Relaxed structures from a DFT study of O on N's site at the perfect basal screw dislocation in AlN (P63mc)

They can include metastable forms and reference structures, such as a clean host or a free molecule. Learned potentials proposed many of the starting structures, and made any amorphous part.

The defect in the dipole's cell (Al288N287O, charge -1), relaxed in r2SCAN:
576
Lattice="16.2484 -14.9327 1.5532 16.1962 14.9327 -1.5536 0 0 12.4276" pbc="T T T"
N 22.73 7.163 -0.676
Al 10.132 7.756 -0.574
Al 20.938 7.761 -0.5
N 20.938 9.661 -0.46
N 20.944 4.685 -0.422
Al 11.942 5.277 -0.389
N 11.93 7.17 -0.425
N 17.324 7.177 -0.381
Al 15.529 7.766 -0.358
Al 11.931 10.237 -0.405
N 15.537 4.686 -0.3
Al 17.33 5.28 -0.328
N 15.529 9.661 -0.336
Al 17.323 10.252 -0.344
N 17.32 12.148 -0.26
N 11.928 2.185 -0.183
N 17.325 2.196 -0.194
Al 15.534 2.787 -0.174
Al 15.525 12.74 -0.21
N 20.974 -0.317 0.047
Al 17.364 0.298 -0.001
Al 30.88 0.3 -0.009
N 15.572 -0.296 0.066
Al 25.492 0.227 0.067
Al 11.961 0.284 0.134
Al 22.727 0.292 0.219
N 3.779 2.198 0.2
N 11.963 -2.805 0.339
Al 20.967 -2.216 0.318
N 10.204 -0.314 0.337
Al 29.073 2.791 0.265
N 25.425 2.157 0.432
Al 10.179 -2.2 0.491
Al 7.442 2.785 0.524
N 10.163 -5.279 0.62
Al 22.754 -4.696 0.625
N 22.733 -2.817 0.592
N 7.439 4.68 0.586
Al 25.452 5.263 0.629
Al 6.536 -4.679 0.923
N 23.658 4.674 0.923
Al 23.644 7.758 0.855
N 26.388 -5.287 0.985
N 6.521 -2.778 0.96
Al 23.668 2.776 0.96
Al 9.226 5.267 0.958
N 9.215 7.162 0.959
Al 20.023 5.284 1.125
N 20.021 7.181 1.065
Al 12.833 7.763 1.139
Al 20.024 10.249 1.112
Al 4.731 -2.204 1.182
Al 26.406 -2.202 1.203
N 9.18 2.18 1.227
N 12.845 4.683 1.189
N 18.227 4.694 1.231
Al 14.636 5.278 1.24
N 14.629 7.173 1.195
Al 18.226 7.766 1.165
N 12.836 9.652 1.154
N 18.228 9.663 1.197
Al 14.625 10.251 1.223
N 28.19 -2.809 1.284
Al 6.482 0.32 1.315
N 19.996 2.196 1.262
Al 18.216 2.795 1.339
N 14.625 12.146 1.327
Al 18.223 12.737 1.3
N 4.722 -0.306 1.393
N 14.627 2.192 1.397
Al 12.838 2.788 1.356
N 31.782 -0.296 1.521
Al 1.121 0.3 1.507
Al 20.008 0.302 1.537
N 18.232 -0.297 1.584
N 26.433 -0.341 1.569
Al 14.655 0.291 1.604
Al 28.174 0.289 1.578
N 14.669 -12.732 1.728
Al 18.245 -12.137 1.726
N 12.877 -0.307 1.7
N 14.661 -2.792 1.798
Al 18.249 -2.197 1.777
N 23.69 -0.285 1.839
N 28.158 2.195 1.805
Al 4.685 2.802 1.794
N 18.258 -10.239 1.855
Al 14.666 -9.654 1.879
Al 20.05 -9.645 1.934
N 14.661 -7.757 1.919
Al 18.255 -7.166 1.926
N 18.253 -5.273 1.897
Al 14.661 -4.688 1.899
N 20.03 -2.795 1.866
Al 12.87 -2.204 1.86
Al 9.225 0.266 1.885
N 6.441 2.172 1.948
N 12.878 -10.243 1.956
N 20.048 -7.756 2.009
Al 12.862 -7.176 1.996
N 12.868 -5.28 1.993
Al 20.049 -4.687 1.963
Al 26.357 2.745 1.993
N 9.238 -2.783 2.091
N 26.369 4.662 2.142
Al 6.505 5.266 2.13
N 9.241 -7.764 2.18
Al 23.669 -7.177 2.241
N 23.675 -5.285 2.204
Al 9.249 -4.686 2.187
Al 23.654 -2.172 2.158
N 22.725 7.174 2.427
N 7.454 -5.268 2.451
Al 25.458 -4.679 2.521
Al 7.456 -2.195 2.501
Al 22.726 5.271 2.484
Al 10.129 7.766 2.531
N 22.643 2.214 2.591
N 10.155 4.675 2.556
Al 20.931 7.764 2.605
N 20.936 9.664 2.645
N 3.818 -2.787 2.736
N 25.427 -2.785 2.678
N 7.507 -0.3 2.716
N 20.918 4.715 2.681
Al 11.941 5.279 2.719
N 11.926 7.173 2.682
N 17.323 7.181 2.725
Al 15.528 7.768 2.749
Al 11.922 10.247 2.701
Al 10.152 2.79 2.77
Al 20.887 2.821 2.78
N 15.532 4.688 2.807
Al 17.324 5.285 2.779
N 15.53 9.662 2.771
Al 17.323 10.254 2.762
N 17.32 12.15 2.846
Al 29.078 -2.191 2.872
N 11.93 2.185 2.925
N 17.31 2.2 2.917
Al 15.523 2.791 2.935
Al 15.526 12.743 2.895
N 2.028 -0.298 3.029
Al 3.808 0.306 2.998
N 20.863 -0.3 3.136
N 29.09 -0.3 3.102
Al 17.325 0.301 3.116
Al 30.867 0.3 3.097
Al 22.604 0.351 3.123
N 15.545 -0.298 3.177
Al 25.266 0.229 3.206
Al 11.963 0.283 3.242
N 17.351 -12.735 3.26
Al 15.561 -12.141 3.293
N 17.342 -2.788 3.342
Al 15.555 -2.197 3.335
N 3.779 2.197 3.308
N 15.568 -10.243 3.418
Al 17.357 -9.65 3.417
Al 17.352 -4.683 3.439
N 11.965 -2.802 3.446
Al 20.93 -2.202 3.423
N 10.205 -0.314 3.444
Al 29.058 2.789 3.365
N 20.957 -10.235 3.489
Al 11.959 -9.667 3.529
N 17.354 -7.756 3.473
Al 15.559 -7.169 3.472
N 15.559 -5.274 3.456
N 20.952 -5.283 3.539
N 25.38 2.182 3.528
N 11.952 -7.763 3.558
Al 20.956 -7.174 3.581
Al 11.962 -4.696 3.552
Al 10.179 -2.2 3.597
Al 7.444 2.785 3.633
Al 10.157 -7.174 3.714
N 10.164 -5.273 3.726
Al 22.743 -4.677 3.721
N 22.699 -2.797 3.671
N 7.44 4.679 3.694
Al 25.446 5.262 3.726
N 22.749 -7.773 3.766
Al 6.535 -4.678 4.03
Al 23.636 2.803 4.042
N 23.649 4.702 4.021
Al 23.644 7.761 3.96
N 26.38 -5.272 4.085
N 6.521 -2.777 4.067
Al 9.226 5.269 4.064
N 9.213 7.165 4.063
Al 20.013 5.299 4.237
N 20.017 7.192 4.174
Al 12.833 7.767 4.244
Al 20.023 10.25 4.219
Al 4.731 -2.204 4.289
Al 26.387 -2.16 4.307
N 9.181 2.179 4.336
N 12.844 4.684 4.297
N 18.219 4.703 4.338
Al 14.635 5.28 4.349
N 14.629 7.176 4.302
Al 18.223 7.771 4.273
N 12.836 9.658 4.255
N 18.226 9.667 4.303
Al 14.625 10.254 4.328
N 28.171 -2.795 4.39
Al 6.483 0.32 4.423
N 19.977 2.216 4.372
Al 18.2 2.806 4.45
N 14.627 12.149 4.43
Al 18.224 12.738 4.406
N 4.723 -0.306 4.5
N 14.626 2.194 4.51
Al 12.837 2.789 4.465
N 23.671 -0.26 4.581
N 31.78 -0.294 4.622
Al 1.119 0.301 4.611
Al 19.963 0.32 4.64
N 18.201 -0.296 4.694
N 26.385 -0.3 4.683
Al 14.652 0.293 4.721
Al 28.143 0.299 4.679
N 14.658 -12.732 4.832
Al 18.246 -12.137 4.834
N 12.875 -0.306 4.812
N 14.659 -2.791 4.912
Al 18.237 -2.195 4.887
N 28.145 2.204 4.907
Al 4.686 2.804 4.902
N 18.259 -10.24 4.964
Al 14.662 -9.655 4.984
Al 20.049 -9.645 5.042
N 14.659 -7.758 5.028
Al 18.253 -7.166 5.034
N 18.248 -5.273 5.005
Al 14.659 -4.688 5.009
N 20.015 -2.794 4.976
Al 12.868 -2.202 4.971
Al 9.226 0.265 4.993
N 12.873 -10.245 5.059
N 20.046 -7.756 5.119
Al 12.86 -7.178 5.102
N 12.867 -5.281 5.1
Al 20.044 -4.685 5.07
N 6.441 2.172 5.055
Al 26.342 2.754 5.081
N 9.239 -2.78 5.198
Al 23.644 -2.133 5.224
N 26.365 4.67 5.24
Al 6.507 5.271 5.236
N 9.242 -7.762 5.281
Al 23.668 -7.172 5.343
N 23.673 -5.279 5.298
Al 9.249 -4.682 5.294
N 22.723 7.186 5.534
N 7.455 -5.265 5.557
Al 25.451 -4.658 5.62
Al 7.456 -2.195 5.609
N 22.658 2.239 5.648
Al 22.726 5.286 5.588
Al 10.129 7.771 5.631
N 10.155 4.677 5.662
Al 20.93 7.769 5.714
N 3.818 -2.785 5.842
N 25.417 -2.759 5.778
N 7.507 -0.3 5.824
N 20.921 4.723 5.785
Al 11.941 5.281 5.826
N 11.927 7.175 5.788
N 17.323 7.183 5.835
N 20.934 9.668 5.753
Al 11.927 10.251 5.803
Al 10.152 2.791 5.878
Al 20.895 2.829 5.879
N 15.533 4.69 5.915
Al 17.324 5.288 5.891
Al 15.528 7.769 5.856
N 15.53 9.664 5.876
Al 17.323 10.255 5.869
Al 29.082 -2.181 5.97
Al 22.633 0.36 5.97
N 11.929 2.186 6.035
N 17.313 2.203 6.033
Al 15.526 2.792 6.047
N 17.321 12.151 5.952
Al 15.528 12.745 6
N 2.028 -0.296 6.134
Al 3.809 0.307 6.104
N 20.888 -0.288 6.182
N 29.09 -0.29 6.196
Al 17.337 0.303 6.241
Al 30.867 0.304 6.197
N 15.554 -0.296 6.294
N 17.348 -12.734 6.366
Al 15.557 -12.139 6.396
Al 15.558 -2.195 6.449
Al 11.963 0.284 6.353
Al 25.338 0.263 6.378
N 3.779 2.197 6.414
N 15.567 -10.241 6.523
Al 17.357 -9.648 6.524
N 17.348 -2.782 6.46
Al 20.946 -2.19 6.512
Al 29.058 2.797 6.463
N 20.959 -10.232 6.597
Al 11.956 -9.665 6.632
N 17.355 -7.753 6.583
Al 15.56 -7.167 6.579
N 15.561 -5.272 6.565
N 20.95 -5.281 6.645
Al 17.355 -4.678 6.55
N 11.965 -2.802 6.555
N 10.205 -0.314 6.553
N 25.404 2.202 6.645
N 11.952 -7.761 6.664
Al 20.956 -7.169 6.687
Al 11.962 -4.696 6.66
Al 10.179 -2.2 6.707
Al 7.443 2.786 6.739
Al 10.157 -7.172 6.818
N 10.164 -5.271 6.833
Al 22.743 -4.677 6.815
N 22.702 -2.808 6.754
N 7.441 4.68 6.8
Al 25.45 5.274 6.825
N 22.751 -7.765 6.873
Al 6.535 -4.679 7.139
Al 23.649 2.815 7.114
N 23.658 4.712 7.114
Al 23.643 7.756 7.071
N 26.384 -5.267 7.178
N 6.521 -2.777 7.174
Al 9.225 5.272 7.168
N 9.214 7.169 7.165
N 23.669 -0.319 7.325
Al 20.022 5.297 7.348
N 20.02 7.191 7.284
Al 12.835 7.767 7.35
Al 20.024 10.249 7.329
Al 4.731 -2.205 7.396
Al 26.414 -2.149 7.402
N 9.18 2.18 7.443
N 12.846 4.684 7.403
N 18.228 4.7 7.445
N 14.63 7.175 7.409
Al 18.226 7.771 7.382
N 12.839 9.658 7.358
N 18.227 9.666 7.411
Al 14.628 10.254 7.434
N 28.188 -2.791 7.49
Al 6.483 0.32 7.529
N 20.003 2.213 7.473
Al 14.637 5.28 7.458
N 14.633 12.149 7.537
Al 18.223 12.738 7.514
N 4.722 -0.306 7.606
N 14.629 2.194 7.621
Al 12.84 2.789 7.573
Al 18.222 2.8 7.558
N 31.783 -0.291 7.724
Al 1.121 0.303 7.716
Al 20.058 0.319 7.742
N 18.266 -0.287 7.806
N 26.438 -0.287 7.803
Al 14.658 0.294 7.834
Al 28.182 0.314 7.786
N 14.657 -12.728 7.935
Al 18.245 -12.135 7.939
N 12.879 -0.305 7.922
N 14.661 -2.789 8.022
Al 18.264 -2.186 7.997
N 28.165 2.216 8.014
Al 4.686 2.804 8.007
N 18.26 -10.238 8.07
Al 14.663 -9.652 8.089
N 14.66 -7.755 8.134
Al 18.259 -7.159 8.141
N 18.261 -5.264 8.114
Al 14.661 -4.686 8.117
N 20.051 -2.769 8.091
Al 12.87 -2.203 8.079
Al 9.225 0.267 8.1
N 12.873 -10.238 8.162
Al 20.051 -9.641 8.15
N 20.051 -7.75 8.229
Al 12.861 -7.175 8.208
N 12.868 -5.279 8.207
Al 20.059 -4.666 8.177
N 6.44 2.172 8.162
Al 26.371 2.794 8.188
N 9.238 -2.784 8.306
Al 23.708 -2.108 8.267
N 26.372 4.696 8.341
Al 6.508 5.273 8.341
N 9.243 -7.754 8.385
Al 23.67 -7.16 8.45
N 23.678 -5.262 8.404
Al 9.248 -4.688 8.403
N 22.73 7.163 8.647
N 7.453 -5.268 8.667
Al 25.465 -4.66 8.716
Al 7.456 -2.196 8.716
N 22.703 2.276 8.703
Al 22.741 5.248 8.705
Al 10.134 7.763 8.734
N 10.155 4.68 8.768
Al 20.938 7.758 8.824
N 25.451 -2.766 8.86
N 7.506 -0.3 8.931
Al 22.908 0.387 8.927
N 20.928 4.713 8.893
Al 11.942 5.279 8.932
N 11.93 7.172 8.894
N 17.326 7.179 8.943
N 20.937 9.66 8.862
Al 11.932 10.249 8.907
N 3.818 -2.786 8.951
Al 10.152 2.793 8.983
Al 20.933 2.814 8.973
N 15.539 4.688 9.023
Al 17.333 5.282 8.999
Al 15.53 7.767 8.964
N 15.531 9.662 8.984
Al 17.324 10.253 8.978
Al 29.09 -2.181 9.077
N 11.928 2.186 9.14
N 17.33 2.201 9.139
N 17.321 12.15 9.061
Al 15.528 12.743 9.109
N 2.027 -0.296 9.241
Al 3.808 0.307 9.21
Al 15.538 2.789 9.154
N 21.071 -0.262 9.287
N 29.113 -0.289 9.302
Al 17.371 0.303 9.342
Al 30.884 0.306 9.305
N 15.577 -0.294 9.399
N 17.348 -12.732 9.471
Al 15.558 -12.137 9.5
Al 11.961 0.284 9.459
Al 25.43 0.332 9.457
N 3.779 2.198 9.52
N 15.567 -10.239 9.629
Al 17.358 -9.646 9.629
N 17.36 -2.777 9.563
Al 15.568 -2.194 9.553
Al 21.013 -2.158 9.618
Al 29.066 2.8 9.577
N 20.96 -10.232 9.702
Al 11.963 -9.655 9.74
N 17.357 -7.751 9.687
Al 15.562 -7.166 9.685
N 15.566 -5.27 9.671
N 20.98 -5.257 9.749
Al 17.361 -4.674 9.655
N 11.963 -2.804 9.662
N 10.204 -0.314 9.66
N 11.956 -7.755 9.772
Al 20.967 -7.156 9.792
Al 11.96 -4.699 9.767
Al 10.178 -2.201 9.813
N 25.489 2.264 9.771
Al 7.443 2.787 9.845
Al 10.155 -7.183 9.929
N 10.163 -5.278 9.943
Al 22.772 -4.635 9.922
N 22.795 -2.715 9.892
N 7.441 4.682 9.906
Al 25.445 5.235 9.947
N 22.756 -7.763 9.977
Al 6.535 -4.68 10.246
Al 23.678 2.695 10.249
N 23.654 4.643 10.248
Al 23.646 7.752 10.176
N 26.391 -5.278 10.279
N 6.521 -2.778 10.282
Al 9.225 5.273 10.276
N 9.216 7.173 10.274
N 20.024 7.179 10.393
Al 20.025 10.247 10.434
Al 4.731 -2.204 10.504
Al 26.41 -2.168 10.497
N 9.179 2.18 10.548
N 12.846 4.683 10.509
Al 20.033 5.281 10.456
N 14.63 7.173 10.516
Al 12.834 7.763 10.457
Al 18.229 7.766 10.489
N 12.836 9.654 10.468
N 18.229 9.662 10.519
Al 14.627 10.251 10.542
N 28.192 -2.794 10.593
Al 6.482 0.321 10.636
N 20.039 2.204 10.578
N 18.238 4.692 10.555
Al 14.638 5.278 10.563
N 14.63 12.145 10.646
Al 18.223 12.737 10.622
N 4.721 -0.306 10.714
N 14.629 2.193 10.721
Al 12.841 2.788 10.677
Al 18.245 2.79 10.664
N 31.785 -0.293 10.836
Al 1.123 0.302 10.825
Al 20.136 0.312 10.832
N 18.313 -0.283 10.902
N 26.471 -0.301 10.888
Al 14.66 0.293 10.931
Al 28.211 0.309 10.891
N 14.665 -12.727 11.044
Al 18.245 -12.135 11.045
N 12.88 -0.306 11.024
N 14.662 -2.79 11.123
Al 18.283 -2.185 11.093
N 28.182 2.208 11.133
Al 4.685 2.805 11.114
N 18.26 -10.237 11.175
Al 14.665 -9.652 11.197
N 14.662 -7.755 11.24
Al 18.26 -7.16 11.245
N 18.267 -5.265 11.216
Al 14.662 -4.686 11.221
N 20.071 -2.774 11.176
Al 12.871 -2.204 11.183
Al 9.224 0.267 11.206
N 12.874 -10.236 11.272
Al 20.052 -9.64 11.253
N 20.053 -7.749 11.327
Al 12.864 -7.175 11.316
N 12.869 -5.279 11.314
Al 20.065 -4.671 11.277
N 6.44 2.173 11.268
Al 26.389 2.789 11.325
N 9.237 -2.784 11.413
Al 6.507 5.271 11.448
N 9.24 -7.778 11.499
N 23.682 -5.26 11.514
Al 9.248 -4.687 11.509
Al 23.737 -2.269 11.532
N 26.379 4.688 11.478
Al 23.669 -7.163 11.553
O 23.979 -0.516 11.741
N 7.454 -5.272 11.773
Al 25.489 -4.704 11.833
Al 7.455 -2.195 11.822
Al 22.744 5.255 11.803
N 22.71 2.107 11.938
N 10.155 4.679 11.875
N 25.499 -2.833 11.984
N 7.506 -0.3 12.038
N 3.819 -2.788 12.057
Al 10.152 2.792 12.089
Al 20.945 2.781 12.104
Al 29.083 -2.192 12.189
Al 3.809 0.307 12.318
N 2.028 -0.297 12.35
N 29.108 -0.3 12.42
N 17.351 -12.733 12.579
Al 15.561 -12.139 12.611
N 15.568 -10.241 12.737
Al 17.358 -9.648 12.735
N 17.36 -2.783 12.655
Al 15.568 -2.196 12.653
N 20.958 -10.231 12.808
N 17.358 -7.753 12.791
Al 15.562 -7.167 12.792
N 15.566 -5.272 12.776
Al 17.361 -4.679 12.756
Al 11.968 -9.657 12.854
N 11.957 -7.757 12.879
Al 20.958 -7.17 12.899
N 20.959 -5.278 12.858
Al 11.96 -4.699 12.873
Al 10.156 -7.184 13.033
N 22.754 -7.764 13.082
